Calculated properties

compound	symmetry	system	functional	E_form [eV/atom]	observed
Ta2NiBe2	P4/mbm	-	DFT-LDA	-0.25	-
NaZr2VSe4	R-3m	-	r2SCAN+rVV10	-1.37	-
Mo4O11	Pc	-	r2SCAN+U	-1.93	Mo4O11 (phase not stated): formation enthalpy -2807 kJ/mol, or -1.94 eV/atom
Eu3ZnN	Pm-3m	-	r2SCAN meta-GGA	-0.57	-
CsHoS2	P63/mmc	-	r2SCAN+rVV10	-2.18	-
Zn2Mn3O8	R-3m	-	DFT (PBE)	-1.54	-
LaAcCr2O6	P42/mnm	-	r2SCAN+rVV10	-3.24	-
MnNiPdZn2	P2/m	-	r2SCAN meta-GGA	-0.34	-
NaAcS2	I4_1/amd	-	HSEsol	-2.02	-
SmNi3Zn2	P6/mmm	-	DFT (PBE)	-0.37	-
TmOBr	P4/nmm	-	r2SCAN meta-GGA	-3.27	-
Si3H2(NH2)NCl6	P1	-	r2SCAN+D4	-1.00	-
CaY2O4	Cmc21	-	r2SCAN meta-GGA	-3.61	-
TlTi2F7	I4/mmm	-	r2SCAN meta-GGA	-3.26	-
K2PdP2	Cmcm	no spin	r2SCAN meta-GGA	-0.42	-
GdPt9	R-3m	-	DFT (PBE)	-0.41	-
CaAgBr3	R-3m	-	optB86b-vdW	-1.36	-
BaSbCl	Pnma	-	DFT (PBE)	-1.69	-
TlZr2O5F	Cm	-	r2SCANh	-2.91	-
Na2PdC2	P-3m1	-	r2SCAN meta-GGA	-0.04	-
CsBaP7	P2_1/m	-	r2SCAN+rVV10	-0.58	-
ZnAl4TcS8	Cm	-	r2SCAN+rVV10	-1.10	-
Y3AgSe5	Cm	-	HSEsol	-1.80	-
C4O2N4S2	C2/m	-	r2SCAN+D4	0.02	-